With r2SCAN meta-GGA, we obtain for Gd5Ru2P5 (I4/mmm) an average volume per atom of 22 Å³ per atom.